{"compound": "the gas-phase dissociation InMe(SiH3)⁻ → In(SiH3)⁻ + CH3", "method": "ωB97M-V//ωB97X-D3(BJ)", "remark": "not checked against measurements", "E_diss at 0 K [eV]": 2.20}
{"compound": "gas-phase dissociation SiH2(OMe2)⁻ (in loosely held pieces) → SiH2⁻ + Me2O", "method": "ωB97M-V//ωB97X-D3(BJ)", "remark": "not checked against measurements", "E_diss at 0 K [eV]": 0.22}
{"compound": "gas-phase dissociation GeMe2Cl⁺ → GeMeCl⁺ + CH3", "method": "ωB97M-V//ωB97X-D3(BJ)", "remark": "not checked against measurements", "E_diss at 0 K [eV]": 3.55}
{"compound": "gas-phase fragmentation of the Si₂H₅⁻ anion to SiH₃SiH⁻ and atomic hydrogen", "method": "ωB97M-V//ωB97X-D3(BJ)", "remark": "not checked against measurements", "E_diss at 0 K [eV]": 3.27}
{"compound": "the gas-phase dissociation GeOCl2⁻ → GeCl2 + O⁻", "method": "ωB97M-V//ωB97X-D3(BJ)", "remark": "not checked against measurements; unsure, as CCSD(T) disagrees", "E_diss at 0 K [eV]": 4.28}
{"compound": "the gas-phase dissociation CH3CF=CH2⁺ → CH2=CF + CH3⁺", "system": "parent molecule: 2-fluoropropene", "method": "ωB97M-V//ωB97X-D3(BJ)", "remark": "not checked against measurements", "E_diss at 0 K [eV]": 4.93}
{"compound": "reaction InI₂⁺(g) → InI(g) + I⁺(g)", "method": "ωB97M-V//ωB97X-D3(BJ)", "remark": "not checked against measurements", "E_diss at 0 K [eV]": 3.86}
{"compound": "the gas-phase dissociation InCl(OtBu)⁻ → In(OtBu) + Cl⁻", "method": "ωB97M-V//ωB97X-D3(BJ)", "remark": "not checked against measurements", "E_diss at 0 K [eV]": 1.47}
{"compound": "CHFBrI⁻(g, loosely bound complex) → CHBrI⁻(g) + F(g)", "method": "ωB97M-V//ωB97X-D3(BJ)", "remark": "not checked against measurements", "E_diss at 0 K [eV]": 4.07}
{"compound": "gas-phase dissociation BMe(NMe3)⁺ → BMe + NMe3⁺", "method": "ωB97M-V//ωB97X-D3(BJ)", "remark": "not checked against measurements", "E_diss at 0 K [eV]": 2.93}
{"compound": "the gas-phase dissociation SnCl2(SMe2)⁺ → SnCl(SMe2)⁺ + Cl", "method": "ωB97M-V//ωB97X-D3(BJ)", "remark": "not checked against measurements", "E_diss at 0 K [eV]": 1.75}
{"compound": "gas-phase dissociation WCl5(OEt)⁻ → WCl4(OEt) + Cl⁻", "method": "ωB97M-V//ωB97X-D3(BJ)", "remark": "not checked against measurements; far from the other functionals", "E_diss at 0 K [eV]": 2.47}